Simulation summary

Compound; Symmetry; Functional; net magnetization [μB per atom]
monoclinic Cs₂Ti₄Cr₂O₁₃; C2/m; PBE+U; 0.19